Computed values

orthorhombic ISeY [Pmmn] | r2SCAN+rVV10 shifted to the HSE06 gap | refractive index for 589 nm light polarised parallel to the a-axis: 2.44 | n (E ∥ b, λ = 589 nm): 2.45 | refractive index along the c axis at 589 nm: 2.32
Na3CrNp2N6 [C2/m] | r2SCAN shifted to the HSE06 gap | RI (λ = 589 nm, ⊥ ab plane): 2.41 | n (E ∥ b, λ = 589 nm): 3.83 | refractive index for 589 nm light polarised parallel to the a-axis: 3.91